Relaxed structures from a DFT study of Fe on Ga's site next to interstitial Be in GaN (P63mc)

They can include metastable forms and reference structures, such as a clean host or a free molecule. Learned potentials proposed many of the starting structures, and made any amorphous part.

A periodic cell (BeFeGa149N150, charge +2, net moment 5 μB), relaxed in r2SCAN:
301
Lattice="15.919 0 0 -7.9595 13.7863 0 0 0 15.5531" pbc="T T T"
Ga -0.004 1.841 0
Ga 3.18 1.844 0
Ga 6.369 1.844 0
Ga 9.554 1.841 0.001
Ga 12.734 1.838 0
Ga -1.592 4.591 0
Ga 11.142 4.592 0.001
Ga 0.003 7.348 0
Ga 9.546 7.348 0
Ga -4.781 10.107 -0.001
Ga -1.588 10.108 -0.001
Ga 1.597 10.109 0
Ga 7.953 10.108 0
Ga -3.184 12.872 -0.001
Ga 3.187 12.869 0.001
Ga 6.363 12.868 0.001
N -0.003 1.839 1.953
N 3.181 1.841 1.954
N 6.369 1.842 1.955
N 9.553 1.84 1.954
N 12.735 1.838 1.952
N -1.593 4.593 1.953
N 1.591 4.595 1.952
N 4.775 4.595 1.952
N 7.958 4.596 1.952
N 11.142 4.594 1.954
N -3.185 7.345 1.951
N 0.001 7.349 1.954
N 9.549 7.35 1.955
N 3.183 7.352 1.952
N 6.366 7.352 1.952
N -4.78 10.108 1.959
N -1.588 10.108 1.958
N 1.596 10.11 1.955
N 4.775 10.109 1.952
N 7.955 10.11 1.955
N -6.375 12.871 1.951
N -3.184 12.872 1.958
N 0.006 12.871 1.952
N 3.186 12.868 1.954
N 6.365 12.868 1.954
Ga 1.586 0.924 2.585
Ga 4.775 0.934 2.572
Ga 7.964 0.925 2.585
Ga 11.145 0.92 2.588
Ga 14.324 0.92 2.588
Ga 0 3.677 2.588
Ga 3.182 3.681 2.588
Ga 6.367 3.682 2.588
Ga 9.55 3.677 2.588
Ga 12.734 3.674 2.588
Ga -1.59 6.427 2.585
Ga 1.595 6.431 2.588
Ga 4.774 6.433 2.587
Ga 7.954 6.431 2.588
Ga 11.14 6.427 2.585
Ga -3.183 9.18 2.559
Ga 0.012 9.184 2.572
Ga 3.188 9.189 2.588
Ga 6.362 9.188 2.588
Ga 9.539 9.184 2.574
Ga 1.599 11.949 2.585
Ga 4.775 11.947 2.588
Ga 7.952 11.949 2.585
Ga -4.785 11.955 2.559
Ga -1.583 11.954 2.56
N 1.589 0.92 4.543
N 4.776 0.936 4.543
N 7.961 0.921 4.543
N 11.144 0.92 4.544
N 14.326 0.919 4.543
N 0 3.677 4.542
N 3.182 3.677 4.546
N 6.367 3.677 4.546
N 9.549 3.678 4.543
N 12.734 3.676 4.543
N -1.592 6.432 4.543
N 1.591 6.433 4.546
N 4.774 6.433 4.543
N 7.957 6.433 4.546
N 11.142 6.433 4.544
N -3.181 9.183 4.529
N 0.014 9.183 4.543
N 3.184 9.19 4.546
N 6.366 9.189 4.546
N 9.541 9.185 4.547
N 1.594 11.949 4.543
N 4.776 11.946 4.543
N 7.958 11.948 4.544
N -4.781 11.955 4.529
N -1.586 11.952 4.532
Ga -4.794 10.1 5.08
Ga -1.564 10.095 5.082
Ga -3.183 12.899 5.082
Ga -0.007 1.842 5.177
Ga 3.172 1.846 5.176
Ga 6.378 1.847 5.176
Ga 9.558 1.843 5.177
Ga 12.735 1.838 5.18
Ga -1.593 4.588 5.177
Ga 1.59 4.595 5.18
Ga 4.774 4.597 5.18
Ga 7.959 4.595 5.182
Ga 11.143 4.589 5.178
Ga -3.184 7.337 5.166
Ga 0.001 7.339 5.176
Ga 9.547 7.338 5.177
Ga 3.184 7.351 5.18
Ga 6.363 7.351 5.18
Ga 1.605 10.115 5.176
Ga 4.775 10.111 5.182
Ga 7.944 10.114 5.177
Ga -6.382 12.875 5.166
Ga 0.015 12.876 5.167
Ga 3.19 12.871 5.177
Ga 6.361 12.871 5.178
Be -3.161 11.042 6.89
N -0.009 1.845 7.132
N 3.189 1.809 7.134
N 6.363 1.811 7.134
N 9.561 1.847 7.132
N 12.735 1.839 7.134
N -1.591 4.585 7.132
N 1.591 4.595 7.136
N 4.773 4.59 7.134
N 7.956 4.592 7.137
N 11.142 4.583 7.133
N -3.186 7.298 7.129
N -0.023 7.373 7.134
N 3.178 7.354 7.134
N 6.367 7.353 7.134
N 9.564 7.36 7.137
N 1.565 10.12 7.134
N 4.771 10.109 7.137
N 7.972 10.118 7.137
N -4.589 10.218 7.103
N -1.73 10.201 7.12
N -3.175 12.703 7.12
N -6.416 12.893 7.129
N 0.054 12.899 7.129
N 3.196 12.872 7.132
N 6.356 12.873 7.133
Ga 1.567 0.949 7.785
Ga 4.777 0.915 7.774
Ga 11.15 0.923 7.778
Ga 14.321 0.924 7.779
Ga 7.986 0.953 7.785
Ga -0.001 3.676 7.778
Ga 3.185 3.675 7.775
Ga 6.361 3.675 7.776
Ga 9.55 3.678 7.778
Ga 12.736 3.669 7.779
Ga -1.579 6.397 7.785
Ga 1.591 6.437 7.775
Ga 4.772 6.432 7.774
Ga 7.952 6.435 7.777
Ga 11.128 6.396 7.787
Ga -0.003 9.195 7.774
Ga 3.179 9.187 7.776
Ga 6.364 9.185 7.777
Fe 9.593 9.215 7.752
Ga 4.776 11.947 7.778
Ga 1.634 11.955 7.785
Ga 7.919 11.954 7.787
Ga -3.182 9.006 7.901
Ga -4.935 12.043 7.901
Ga -1.418 12.049 7.909
N 1.588 0.918 9.733
N 4.775 0.897 9.713
N 7.962 0.919 9.733
N 11.143 0.919 9.729
N 14.326 0.919 9.73
N -0.001 3.676 9.728
N 3.183 3.67 9.724
N 6.364 3.67 9.725
N 9.549 3.677 9.728
N 12.734 3.676 9.73
N -1.596 6.431 9.733
N 1.586 6.437 9.724
N 4.773 6.433 9.725
N 7.96 6.434 9.725
N 11.143 6.43 9.734
N -0.02 9.202 9.713
N 3.176 9.192 9.725
N 6.368 9.191 9.725
N 9.563 9.198 9.709
N 4.775 11.947 9.728
N 1.593 11.951 9.733
N 7.956 11.95 9.734
N -3.185 9.173 9.787
N -4.792 11.957 9.787
N -1.575 11.958 9.791
Ga -0.008 1.843 10.376
Ga 3.18 1.838 10.371
Ga 6.37 1.838 10.372
Ga 9.558 1.844 10.376
Ga 12.734 1.838 10.373
Ga -1.592 4.587 10.376
Ga 1.591 4.595 10.368
Ga 4.774 4.595 10.368
Ga 7.957 4.594 10.369
Ga 11.141 4.586 10.377
Ga -3.186 7.314 10.416
Ga -0.002 7.35 10.371
Ga 9.548 7.347 10.369
Ga 3.182 7.352 10.368
Ga 6.364 7.351 10.369
Ga -4.786 10.105 10.409
Ga -1.584 10.105 10.411
Ga 1.593 10.112 10.372
Ga 4.773 10.11 10.369
Ga 7.952 10.111 10.369
Ga -6.402 12.886 10.416
Ga -3.185 12.877 10.411
Ga 0.035 12.888 10.419
Ga 3.192 12.871 10.376
Ga 6.358 12.871 10.377
N -0.001 1.839 12.324
N 3.185 1.835 12.319
N 6.364 1.835 12.319
N 9.551 1.839 12.324
N 12.734 1.838 12.323
N -1.593 4.595 12.324
N 1.591 4.595 12.318
N 4.774 4.595 12.317
N 7.958 4.595 12.319
N 11.142 4.594 12.324
N -3.185 7.346 12.347
N -0.002 7.356 12.319
N 3.182 7.352 12.317
N 6.366 7.352 12.318
N 9.55 7.354 12.319
N -4.777 10.11 12.342
N -1.593 10.11 12.343
N 1.587 10.109 12.319
N 4.774 10.109 12.319
N 7.96 10.109 12.319
N -6.374 12.87 12.347
N -3.185 12.867 12.343
N 0.005 12.871 12.349
N 3.184 12.867 12.324
N 6.365 12.867 12.324
Ga 1.589 0.928 12.972
Ga 4.775 0.927 12.973
Ga 7.961 0.929 12.973
Ga 11.144 0.92 12.965
Ga 14.325 0.92 12.965
Ga 0 3.677 12.963
Ga 3.183 3.679 12.959
Ga 6.365 3.679 12.96
Ga 9.549 3.677 12.964
Ga 12.734 3.675 12.965
Ga -1.586 6.427 12.972
Ga 1.593 6.433 12.959
Ga 4.774 6.433 12.959
Ga 7.955 6.432 12.959
Ga 11.135 6.427 12.972
Ga -3.185 9.185 12.981
Ga 0.006 9.187 12.973
Ga 3.184 9.188 12.96
Ga 6.364 9.188 12.959
Ga 9.542 9.186 12.97
Ga 1.601 11.945 12.973
Ga 4.775 11.946 12.964
Ga 7.949 11.945 12.972
Ga -4.782 11.951 12.981
Ga -1.588 11.951 12.981
N 1.591 0.923 14.919
N 4.775 0.922 14.921
N 7.959 0.923 14.92
N 11.142 0.919 14.916
N 14.326 0.919 14.916
N 0 3.677 14.914
N 3.183 3.677 14.911
N 6.366 3.677 14.911
N 9.55 3.677 14.915
N 12.734 3.676 14.916
N -1.59 6.432 14.919
N 1.592 6.433 14.911
N 4.774 6.433 14.911
N 7.957 6.433 14.911
N 11.139 6.432 14.919
N -3.185 9.189 14.927
N 0.002 9.189 14.921
N 3.183 9.19 14.911
N 6.366 9.19 14.911
N 9.548 9.189 14.919
N -4.778 11.949 14.927
N -1.591 11.949 14.927
N 1.595 11.946 14.92
N 4.775 11.947 14.915
N 7.955 11.946 14.919
Ga 6.365 7.352 15.55
Ga 1.591 4.596 15.55
Ga 4.774 4.597 15.55
Ga 7.958 4.596 15.55
Ga -3.185 7.344 15.55
Ga 3.184 7.352 15.55
Ga 4.775 10.109 15.55
Ga -6.376 12.871 15.55
Ga 0.007 12.872 15.551

A periodic cell (BeFeGa149N150, charge +1, net moment 4 μB), relaxed in r2SCAN:
301
Lattice="15.919 0 0 -7.9595 13.7863 0 0 0 15.5531" pbc="T T T"
Ga -0.003 1.84 0
Ga 3.182 1.845 0.001
Ga 6.369 1.844 0.001
Ga 9.553 1.841 0.001
Ga 12.735 1.838 0
Ga -1.591 4.592 0
Ga 11.142 4.592 0.001
Ga -3.184 7.344 -0.001
Ga 9.547 7.348 0.001
Ga 0.003 7.35 0.002
Ga -1.587 10.107 0.001
Ga 1.595 10.108 0.002
Ga 7.953 10.108 0.001
Ga 0.007 12.872 -0.001
Ga 3.187 12.868 0
Ga 6.364 12.869 0
N -6.372 12.87 1.949
N -0.004 1.84 1.95
N 3.183 1.843 1.952
N 6.37 1.842 1.954
N 9.553 1.84 1.953
N 12.735 1.838 1.952
N -1.592 4.593 1.953
N 1.591 4.597 1.952
N 4.775 4.596 1.952
N 7.958 4.596 1.953
N 11.142 4.593 1.953
N -3.185 7.343 1.95
N 9.549 7.349 1.954
N 0 7.352 1.957
N 3.183 7.353 1.953
N 6.367 7.352 1.952
N -4.779 10.107 1.954
N -1.588 10.108 1.954
N 1.592 10.109 1.957
N 4.774 10.109 1.952
N 7.955 10.108 1.952
N -3.183 12.871 1.954
N 0.008 12.872 1.95
N 3.186 12.868 1.953
N 6.364 12.869 1.95
Ga 1.588 0.924 2.581
Ga 4.775 0.929 2.577
Ga 7.962 0.924 2.588
Ga 11.145 0.92 2.59
Ga 14.326 0.92 2.59
Ga 0 3.676 2.589
Ga 3.183 3.68 2.59
Ga 6.367 3.68 2.592
Ga 9.55 3.677 2.59
Ga 12.735 3.674 2.59
Ga -1.591 6.428 2.586
Ga 1.593 6.432 2.591
Ga 4.775 6.434 2.589
Ga 7.956 6.432 2.592
Ga 11.14 6.428 2.588
Ga -3.183 9.181 2.563
Ga 0.004 9.188 2.585
Ga 3.185 9.19 2.591
Ga 6.363 9.189 2.59
Ga 9.542 9.186 2.577
Ga 1.598 11.95 2.586
Ga 4.776 11.948 2.589
Ga 7.953 11.948 2.581
Ga -4.782 11.952 2.571
Ga -1.583 11.952 2.563
N 1.59 0.927 4.53
N 4.775 0.931 4.539
N 7.96 0.923 4.544
N 11.143 0.92 4.544
N 14.326 0.919 4.544
N 0.001 3.678 4.542
N 3.182 3.679 4.546
N 6.366 3.677 4.548
N 9.548 3.678 4.543
N 12.734 3.676 4.544
N -1.591 6.429 4.542
N 1.589 6.436 4.547
N 4.774 6.434 4.544
N 7.959 6.434 4.548
N 11.14 6.431 4.544
N -3.18 9.177 4.521
N 3.18 9.192 4.547
N 6.364 9.19 4.546
N 9.54 9.185 4.539
N -4.778 11.949 4.533
N 1.596 11.949 4.542
N 4.775 11.947 4.542
N 7.952 11.945 4.53
N -1.578 11.952 4.521
N -0.001 9.191 4.553
Ga -4.79 10.09 5.106
Ga -1.59 10.109 5.118
Ga -3.174 12.889 5.106
Ga -0.002 1.84 5.18
Ga 3.173 1.842 5.177
Ga 6.371 1.842 5.184
Ga 9.555 1.842 5.179
Ga 12.736 1.838 5.182
Ga -1.592 4.588 5.179
Ga 1.59 4.596 5.183
Ga 4.774 4.597 5.182
Ga 7.958 4.596 5.184
Ga 11.142 4.59 5.179
Ga -3.184 7.337 5.166
Ga -0.004 7.346 5.179
Ga 9.549 7.347 5.184
Ga 3.183 7.353 5.182
Ga 6.365 7.353 5.182
Ga 1.595 10.116 5.179
Ga 4.774 10.111 5.183
Ga 7.95 10.117 5.177
Ga -6.385 12.877 5.165
Ga 0.013 12.875 5.166
Ga 3.19 12.87 5.179
Ga 6.365 12.868 5.18
Be -3.31 11.101 7.006
N 3.186 1.818 7.131
N 6.351 1.81 7.14
N 9.558 1.847 7.133
N 12.732 1.84 7.135
N -0.016 1.859 7.133
N -1.591 4.585 7.133
N 1.591 4.6 7.138
N 4.774 4.594 7.135
N 7.956 4.597 7.139
N 11.138 4.585 7.133
N -3.179 7.28 7.126
N -0.024 7.377 7.137
N 3.178 7.356 7.135
N 6.368 7.355 7.135
N 9.568 7.381 7.14
N -4.636 10.131 7.102
N 1.559 10.118 7.137
N 4.771 10.108 7.138
N 7.978 10.117 7.131
N -1.763 10.209 7.131
N -3.133 12.735 7.102
N -6.486 12.936 7.084
N 0.066 12.899 7.126
N 3.193 12.872 7.133
N 6.342 12.87 7.133
Ga 1.566 0.941 7.774
Ga 4.754 0.864 7.767
Ga 11.147 0.923 7.777
Ga 14.323 0.921 7.774
Ga 7.976 0.951 7.781
Ga -0.001 3.679 7.778
Ga 3.187 3.67 7.773
Ga 6.359 3.668 7.774
Ga 9.548 3.678 7.777
Ga 12.733 3.671 7.777
Ga -1.579 6.396 7.785
Ga 1.589 6.441 7.775
Ga 4.775 6.434 7.775
Ga 7.962 6.445 7.774
Ga 11.124 6.403 7.781
Ga -0.026 9.206 7.775
Ga 3.176 9.189 7.775
Ga 6.374 9.191 7.773
Ga 9.588 9.236 7.767
Ga 4.773 11.947 7.778
Ga 1.631 11.955 7.785
Ga 7.927 11.96 7.774
Ga -3.196 9.001 7.878
Ga -1.434 12.054 7.878
Fe -5.035 12.097 8
N 1.587 0.918 9.732
N 4.777 0.899 9.716
N 7.963 0.92 9.732
N 11.143 0.919 9.73
N 14.326 0.919 9.728
N 0 3.678 9.73
N 3.184 3.671 9.725
N 6.366 3.673 9.725
N 9.55 3.677 9.729
N 12.734 3.676 9.73
N -1.593 6.428 9.734
N 1.587 6.438 9.726
N 4.774 6.434 9.726
N 7.961 6.436 9.725
N 11.144 6.429 9.732
N -0.02 9.202 9.716
N 3.178 9.193 9.726
N 6.372 9.193 9.725
N 9.57 9.199 9.716
N 4.775 11.947 9.73
N 1.596 11.951 9.734
N 7.958 11.952 9.732
N -3.184 9.165 9.778
N -1.57 11.961 9.778
N -4.775 11.947 9.89
Ga -0.004 1.84 10.372
Ga 3.182 1.832 10.365
Ga 6.366 1.837 10.365
Ga 9.556 1.843 10.374
Ga 12.736 1.838 10.37
Ga -1.591 4.586 10.375
Ga 1.592 4.595 10.367
Ga 4.774 4.595 10.366
Ga 7.957 4.596 10.366
Ga 11.141 4.589 10.374
Ga -3.184 7.317 10.411
Ga -0.003 7.352 10.369
Ga 3.183 7.353 10.367
Ga 6.367 7.354 10.366
Ga 9.551 7.355 10.365
Ga -4.78 10.102 10.418
Ga -1.593 10.11 10.399
Ga 1.591 10.112 10.369
Ga 4.776 10.109 10.367
Ga 7.964 10.114 10.365
Ga -6.392 12.881 10.423
Ga -3.179 12.875 10.418
Ga 0.03 12.885 10.411
Ga 3.192 12.87 10.375
Ga 6.364 12.869 10.372
N -0.001 1.84 12.323
N 3.186 1.836 12.319
N 6.367 1.838 12.318
N 9.552 1.839 12.324
N 12.735 1.838 12.322
N -1.592 4.594 12.325
N 1.592 4.597 12.318
N 4.775 4.596 12.317
N 7.959 4.596 12.318
N 11.142 4.594 12.324
N -3.183 7.343 12.346
N -0.001 7.355 12.319
N 3.183 7.353 12.318
N 6.367 7.352 12.317
N 9.551 7.353 12.318
N -1.593 10.111 12.338
N 1.589 10.109 12.319
N 4.775 10.109 12.318
N 7.962 10.109 12.319
N 0.008 12.871 12.346
N 3.185 12.868 12.325
N 6.365 12.867 12.323
N -4.775 10.097 12.359
N -6.38 12.874 12.362
N -3.172 12.872 12.359
Ga 1.59 0.929 12.973
Ga 4.777 0.928 12.974
Ga 7.96 0.928 12.969
Ga 11.144 0.92 12.964
Ga 14.326 0.919 12.962
Ga 0.001 3.677 12.962
Ga 3.184 3.677 12.957
Ga 6.367 3.679 12.958
Ga 9.549 3.677 12.962
Ga 12.734 3.675 12.964
Ga -1.585 6.427 12.971
Ga 1.593 6.433 12.959
Ga 4.775 6.434 12.958
Ga 7.957 6.433 12.958
Ga 11.136 6.428 12.969
Ga -3.182 9.183 12.983
Ga 0.004 9.189 12.969
Ga 3.184 9.189 12.959
Ga 6.367 9.19 12.957
Ga 9.545 9.185 12.974
Ga -4.777 11.949 12.968
Ga 1.601 11.946 12.971
Ga 4.776 11.947 12.962
Ga 7.95 11.945 12.973
Ga -1.585 11.95 12.983
N 1.592 0.925 14.922
N 4.776 0.925 14.923
N 7.959 0.923 14.918
N 11.143 0.919 14.915
N 14.326 0.919 14.913
N 0.001 3.677 14.913
N 3.184 3.679 14.91
N 6.367 3.678 14.911
N 9.55 3.677 14.914
N 12.735 3.676 14.915
N -1.588 6.431 14.919
N 1.592 6.434 14.912
N 4.775 6.434 14.912
N 7.957 6.433 14.911
N 11.139 6.431 14.918
N -3.181 9.187 14.929
N 0.003 9.189 14.918
N 3.183 9.19 14.912
N 6.365 9.189 14.91
N 9.547 9.187 14.923
N -4.776 11.948 14.922
N -1.588 11.948 14.929
N 1.596 11.946 14.919
N 4.775 11.947 14.913
N 7.954 11.945 14.922
Ga -6.372 12.869 15.548
Ga 1.592 4.596 15.551
Ga 4.775 4.597 15.551
Ga 7.958 4.596 15.551
Ga 3.184 7.352 15.551
Ga 6.366 7.352 15.551
Ga -4.779 10.109 15.551
Ga 4.775 10.109 15.551
Ga -3.185 12.871 15.551

A periodic cell (BeFeGa149N150, net moment 3 μB), relaxed in r2SCAN:
301
Lattice="15.919 0 0 -7.9595 13.7863 0 0 0 15.5531" pbc="T T T"
Ga -0.004 1.837 0.002
Ga 3.177 1.83 0
Ga 12.731 1.838 -0.001
Ga -1.595 4.594 -0.001
Ga 11.141 4.593 -0.001
Ga -3.187 7.351 0.002
Ga 9.551 7.351 0.002
Ga -4.788 10.107 0.008
Ga -1.603 10.109 0
Ga -6.377 12.858 0.008
Ga -3.189 12.865 0.004
Ga 6.365 12.868 0.002
Ga 7.917 10.086 0.067
N 9.547 1.836 1.95
N 4.749 4.537 1.949
N 7.977 4.557 1.949
N 6.383 7.095 1.863
N 3.159 7.339 1.941
Fe 5.416 8.642 1.855
N 1.528 10.116 1.949
N 4.56 10.252 1.863
N 3.159 12.902 1.949
N -0.003 1.836 1.956
N 3.175 1.82 1.952
N 6.364 1.829 1.951
N 12.733 1.841 1.953
N -1.595 4.594 1.953
N 1.582 4.584 1.951
N 11.144 4.593 1.953
N -3.188 7.352 1.956
N -0.015 7.351 1.951
N 9.555 7.352 1.957
N -4.774 10.111 1.961
N -1.612 10.112 1.952
N -6.366 12.869 1.961
N -3.188 12.865 1.957
N -0.011 12.869 1.951
N 6.368 12.871 1.957
N 7.958 10.11 2.054
Ga 1.587 0.917 2.597
Ga 4.773 0.915 2.593
Ga 7.957 0.918 2.59
Ga 11.135 0.934 2.594
Ga 14.323 0.924 2.594
Ga 3.162 3.647 2.595
Ga -0.008 3.672 2.593
Ga 6.37 3.664 2.586
Ga 9.56 3.662 2.594
Ga 12.735 3.677 2.592
Ga 4.735 6.337 2.631
Ga -1.6 6.429 2.593
Ga 1.567 6.42 2.588
Ga 7.988 6.391 2.587
Ga 11.145 6.428 2.594
Ga -3.189 9.189 2.597
Ga -0.037 9.188 2.595
Ga 3.079 9.205 2.631
Ga 9.575 9.188 2.618
Ga -4.776 11.948 2.601
Ga -1.597 11.948 2.593
Ga 1.582 11.957 2.586
Ga 4.753 11.995 2.587
Ga 7.968 11.971 2.618
Be 6.849 9.47 3.053
N 1.597 0.931 4.55
N 4.778 0.922 4.547
N 7.962 0.921 4.544
N 11.145 0.923 4.548
N 14.329 0.924 4.548
N 0 3.678 4.547
N 3.185 3.679 4.549
N 6.371 3.678 4.542
N 9.555 3.676 4.548
N 12.737 3.678 4.546
N -1.59 6.433 4.547
N 1.593 6.435 4.542
N 7.971 6.436 4.538
N 11.148 6.434 4.548
N -3.172 9.19 4.55
N 0.002 9.191 4.549
N -1.589 11.949 4.547
N 1.594 11.951 4.542
N 4.783 11.957 4.539
N 4.782 6.43 4.566
N 3.184 9.199 4.566
N 9.581 9.197 4.574
N 6.473 9.252 4.6
N -4.768 11.953 4.555
N 7.979 11.972 4.574
Ga 0.002 1.842 5.189
Ga 3.189 1.843 5.19
Ga 6.371 1.839 5.183
Ga 9.553 1.839 5.186
Ga 12.736 1.841 5.186
Ga -1.591 4.596 5.186
Ga 1.592 4.596 5.185
Ga 4.781 4.589 5.197
Ga 7.962 4.597 5.182
Ga 11.146 4.596 5.186
Ga -3.18 7.353 5.189
Ga 0 7.353 5.185
Ga 3.185 7.354 5.185
Ga 6.387 7.381 5.156
Ga 9.561 7.355 5.192
Ga -4.75 10.116 5.199
Ga -1.586 10.112 5.19
Ga 1.588 10.119 5.197
Ga 4.81 10.113 5.156
Ga -6.35 12.888 5.199
Ga -3.177 12.872 5.19
Ga 0.002 12.87 5.183
Ga 3.186 12.869 5.182
Ga 6.374 12.875 5.193
Ga 8.037 10.155 5.277
N 0.003 1.84 7.142
N 3.188 1.842 7.142
N 6.371 1.839 7.136
N 9.553 1.839 7.138
N 12.738 1.841 7.138
N -1.59 4.597 7.139
N 1.593 4.597 7.137
N 4.779 4.594 7.143
N 7.962 4.599 7.135
N 11.146 4.597 7.138
N -3.181 7.355 7.142
N 0.001 7.354 7.137
N 3.186 7.354 7.135
N 6.375 7.362 7.12
N 9.558 7.356 7.144
N -1.587 10.113 7.142
N 1.592 10.114 7.143
N 4.787 10.113 7.12
N -3.179 12.871 7.143
N 0.002 12.87 7.136
N 3.187 12.869 7.135
N 6.374 12.872 7.144
N -4.762 10.116 7.15
N 7.99 10.128 7.2
N -6.355 12.877 7.151
Ga 1.597 0.927 7.786
Ga 4.78 0.922 7.78
Ga 7.961 0.921 7.776
Ga 11.146 0.921 7.774
Ga 14.328 0.924 7.78
Ga 0.001 3.679 7.778
Ga 3.185 3.679 7.778
Ga 6.373 3.676 7.775
Ga 9.554 3.678 7.774
Ga 12.737 3.678 7.778
Ga -1.59 6.434 7.778
Ga 1.593 6.435 7.773
Ga 4.785 6.439 7.763
Ga 7.962 6.438 7.771
Ga 11.148 6.433 7.78
Ga -3.175 9.192 7.786
Ga 0.002 9.191 7.778
Ga 3.192 9.197 7.763
Ga 6.377 9.197 7.771
Ga 9.576 9.189 7.8
Ga 4.781 11.948 7.771
Ga -4.768 11.953 7.79
Ga -1.588 11.951 7.78
Ga 1.594 11.954 7.775
Ga 7.97 11.971 7.8
N 1.593 0.92 9.738
N 4.776 0.92 9.733
N 7.959 0.919 9.729
N 11.144 0.922 9.726
N 14.328 0.923 9.732
N -0.001 3.677 9.73
N 3.182 3.675 9.728
N 6.37 3.674 9.725
N 9.554 3.676 9.726
N 12.736 3.677 9.73
N -1.592 6.434 9.73
N 1.588 6.432 9.723
N 4.778 6.433 9.717
N 7.964 6.434 9.725
N 11.146 6.433 9.732
N -3.183 9.192 9.738
N -0.002 9.19 9.728
N 3.184 9.194 9.717
N 6.371 9.193 9.725
N 9.562 9.19 9.743
N -4.775 11.949 9.743
N -1.592 11.949 9.733
N 1.59 11.952 9.725
N 4.778 11.952 9.725
N 7.964 11.958 9.743
Ga 3.182 7.352 10.347
Ga 0 1.84 10.373
Ga 3.185 1.839 10.372
Ga 6.368 1.838 10.369
Ga 9.551 1.839 10.365
Ga 12.735 1.84 10.369
Ga -1.592 4.596 10.369
Ga 1.591 4.596 10.367
Ga 4.776 4.593 10.356
Ga 7.961 4.593 10.36
Ga 11.144 4.595 10.369
Ga -3.183 7.353 10.373
Ga -0.001 7.353 10.367
Ga 6.369 7.352 10.356
Ga 9.556 7.353 10.371
Ga -4.772 10.111 10.385
Ga -1.591 10.111 10.372
Ga 1.59 10.113 10.356
Ga 4.775 10.112 10.356
Ga 7.967 10.115 10.361
Ga -6.365 12.87 10.385
Ga -3.182 12.868 10.375
Ga 0 12.869 10.369
Ga 3.182 12.87 10.36
Ga 6.37 12.872 10.371
N -0.002 1.838 12.325
N 3.18 1.833 12.324
N 6.365 1.836 12.322
N 9.549 1.837 12.318
N 12.734 1.838 12.321
N -1.594 4.595 12.322
N 1.589 4.593 12.319
N 4.772 4.584 12.306
N 7.959 4.587 12.31
N 11.142 4.596 12.321
N 3.174 7.348 12.296
N 6.366 7.344 12.307
N -3.185 7.352 12.325
N -0.004 7.352 12.319
N 9.555 7.358 12.322
N -4.782 10.108 12.338
N -1.598 10.11 12.324
N 1.58 10.114 12.306
N 4.768 10.114 12.308
N 7.966 10.114 12.309
N -6.373 12.864 12.338
N -3.187 12.866 12.327
N -0.004 12.867 12.322
N 3.175 12.872 12.31
N 6.374 12.869 12.322
Ga 4.762 6.424 12.926
Ga 7.968 6.424 12.934
Ga 3.168 9.185 12.926
Ga 6.372 9.194 12.922
Ga 4.772 11.961 12.934
Ga 1.588 0.917 12.966
Ga 4.773 0.917 12.963
Ga 7.958 0.919 12.96
Ga 11.14 0.921 12.957
Ga 14.326 0.92 12.963
Ga -0.003 3.675 12.961
Ga 3.18 3.672 12.957
Ga 6.365 3.675 12.956
Ga 9.551 3.674 12.957
Ga 12.733 3.676 12.96
Ga -1.594 6.433 12.961
Ga 1.587 6.431 12.953
Ga 11.143 6.433 12.963
Ga -3.188 9.189 12.966
Ga -0.006 9.19 12.957
Ga 9.54 9.194 12.978
Ga -4.778 11.947 12.971
Ga -1.595 11.948 12.963
Ga 1.589 11.948 12.956
Ga 7.956 11.937 12.978
N 1.584 0.91 14.919
N 4.771 0.915 14.916
N 7.956 0.918 14.912
N 11.139 0.924 14.908
N 14.325 0.919 14.916
N -0.005 3.673 14.914
N 3.174 3.666 14.91
N 6.364 3.674 14.911
N 9.553 3.671 14.908
N 12.733 3.676 14.913
N -1.597 6.431 14.914
N 1.582 6.428 14.906
N 4.751 6.409 14.869
N 7.985 6.411 14.88
N 11.142 6.432 14.916
N -3.196 9.189 14.919
N -0.015 9.188 14.91
N 3.149 9.182 14.869
N 6.363 9.188 14.862
N 9.525 9.195 14.941
N -4.782 11.945 14.924
N -1.598 11.947 14.916
N 1.587 11.947 14.911
N 7.95 11.924 14.941
N 4.768 11.982 14.88
Ga 6.377 7.295 15.449
Ga 4.73 10.147 15.449
Ga 1.587 4.591 15.549
Ga 4.765 4.584 15.546
Ga 3.177 7.349 15.531
Ga -0.007 7.351 15.549
Ga 1.577 10.107 15.546
Ga 6.363 1.834 15.551
Ga 9.548 1.837 15.551
Ga 7.962 4.582 15.551
Ga -0.006 12.866 15.551
Ga 3.173 12.877 15.551
